Simulation summary

Cd3Hg3Se2Te2S2 (Cm, no. 8) by HSE12 (remark: doubtful: it includes the strain energy of another functional's geometry) → mixing energy relative to Cd3Hg3Se2Te4 and Cd3Hg3Se2S4 in the Cm structure 14.37 meV atom⁻¹
Cd3Hg3Se2Te3S (Cm, no. 8) by MS1 (remark: doubtful: it includes the strain energy of another functional's geometry) → mixing energy relative to Cd3Hg3Se2Te4 and Cd3Hg3Se2S4 in the Cm structure 6.454 meV atom⁻¹